At the r2SCAN level, the (010) surface of PbGe5O12 (P2) shows a surface energy per unit area of 1.25 J/m^2. According to r2SCAN, Pd$_2$AgZn (001) (No. 123) has a surface energy per unit area of 1.32 J/m^2. According to r2SCAN, Ni$_4$SiP$_7$ (02-21) (No. 146) (treated as non-magnetic) has a surface energy per unit area of 1.26 J/m^2. At the r2SCAN level, Ca$_3$Mg$_6$SnGeSi$_3$ (11-23) (No. 173) (remark: may be polar) shows a surface energy per unit area of 0.89 J/m^2. According to r2SCAN, Ni$_2$BeAl (210) (No. 225) (treated as non-magnetic) has a surface energy per unit area of 2.34 J/m^2. According to r2SCAN+rVV10, Nd$_4$O$_5$Se (01-12) (No. 164) has a surface energy per unit area of 0.94 J/m^2. According to r2SCAN, CaAlSi (013) (No. 62) has a surface energy per unit area of 0.71 J/m^2. At the r2SCAN level, SmNiB$_4$ (111) (No. 65) (treated as non-magnetic) shows a surface energy per unit area of 1.74 J/m^2. At the r2SCAN level, In$_3$SnO$_6$ (21-34) (No. 148) shows a surface energy per unit area of 0.64 J/m^2. At the r2SCAN level, Sr$_2$LaAlO$_5$ (10-2) (No. 14) shows a surface energy per unit area of 1.06 J/m^2. According to r2SCAN, the (010) surface of SrMo5O8 (P21/c) has a surface energy per unit area of 1.25 J/m^2. At the r2SCAN level, Y$_4$Si$_3$H$_4$Br$_4$F$_{10}$ (1-10) (No. 2) shows a surface energy per unit area of 0.53 J/m^2. At the r2SCAN+rVV10 level, CsHg$_3$Cd$_3$GeAs$_3$Se$_{12}$ (10-11) (No. 146) shows a surface energy per unit area of 0.45 J/m^2. According to r2SCAN, the (110) surface of MgZn2O3 (Cmc21) has a surface energy per unit area of 1.27 J/m^2. According to r2SCAN, Sr$_2$Pb$_3$Si$_3$O$_{11}$ (0001) (No. 174) has a surface energy per unit area of 0.63 J/m^2. At the r2SCAN+rVV10 level, the (310) surface of mercury indium selenide (HgIn$_2$Se$_4$) (No. 227) shows a surface energy per unit area of 0.51 J/m^2. According to PBEsol, the (100) surface of Y2Zr6N7 (Fm-3m) has a surface energy per unit area of 1.51 J/m^2. At the r2SCAN level, the (001) surface of CsRb2GaOS2 (P21/c) shows a surface energy per unit area of 0.30 J/m^2. At the r2SCAN level, the (210) surface of GdAuTi2O6 (Pmc21) shows a surface energy per unit area of 0.73 J/m^2. According to r2SCAN, the (111) surface of hafnium titanate (HfTiO$_4$) (No. 13) has a surface energy per unit area of 1.37 J/m^2. According to r2SCAN, Ti$_3$TaN$_4$ (100) (No. 221) has a surface energy per unit area of 1.52 J/m^2. According to r2SCAN, GaGe$_8$As (010) (No. 44) (remark: may be polar) has a surface energy per unit area of 0.89 J/m^2. At the r2SCAN level, the (121) surface of AgGaSi2P4 (I-4) shows a surface energy per unit area of 0.92 J/m^2. At the r2SCAN level, Na$_4$Ag$_3$Al$_{10}$Si$_4$ (001) (No. 139) shows a surface energy per unit area of 0.27 J/m^2.